Computed values

transition-state theory on r2SCAN+rVV10 run on amorphous organosilicate dielectric (SiCOH) averaging 0.67 methyl groups per silicon atom (simulated as Si27C18O45H54), one NH3 molecule, in the limiting constriction of one cell, whose centre lies 1.9 Å from the nearest atom of the undistorted network, shortest contact 2.11 Å for H···H (remark: not checked against measurements; the glass is a bond-switching model; what the saddle joins is unconfirmed; the barrier is only a lower bound for its path; a lower path may be missing; uncertain by an order of magnitude or more; a real film may be far more permeable) finished: base-10 logarithm of the gas permeability of that cell in mol/(m·s·Pa) at 25 °C in the dilute limit = -15.2, base-10 logarithm of the gas permeability of that cell in mol/(m·s·Pa) at 200 °C in the dilute limit = -15.1, base-10 logarithm of the gas permeability of that cell in mol/(m·s·Pa) at 400 °C in the dilute limit = -15.0
transition-state theory on r2SCAN+rVV10 run on amorphous SiO2 (low density), one H2O molecule, in the limiting constriction of one cell, whose centre lies 3.02 Å from the nearest atom of the undistorted network, shortest contact 2.19 Å for H···O (remark: not checked against measurements; the glass is a bond-switching model; what the saddle joins is unconfirmed; a lower path may be missing; the top is approximate, as no saddle converged; uncertain by an order of magnitude or more; a real film may be far more permeable) finished: base-10 logarithm of the gas permeability of that cell in mol/(m·s·Pa) at 200 °C in the dilute limit = -12.0, base-10 logarithm of the gas permeability of that cell in mol/(m·s·Pa) at 400 °C in the dilute limit = -12.5, base-10 logarithm of the gas permeability of that cell in mol/(m·s·Pa) at 900 °C in the dilute limit = -12.9
transition-state theory on r2SCAN+rVV10 run on a-C:H with 36 at.% H (modeled as C96H54), one N2 molecule (remark: not checked against measurements; the glass is a bond-switching model; for the intact gas, which may also react with the glass; uncertain by an order of magnitude or more; a real film may be far more permeable) finished: decadic logarithm of the gas permeability coefficient in mol/(m s Pa), low-concentration limit, 25 °C, median of 5 model cells = -47.0, decadic logarithm of the gas permeability coefficient in mol/(m s Pa), low-concentration limit, 200 °C, median of 5 model cells = -35.3, decadic logarithm of the gas permeability coefficient in mol/(m s Pa), low-concentration limit, 400 °C, median of 5 model cells = -29.2